DFT results

HfTi3Al2 [P-3m1] | DFT (r2SCAN) | reflectivity at 450 nm 53 % | reflectivity at 550 nm 53 % | reflectivity at 633 nm 52 % | reflectivity at 650 nm 52 %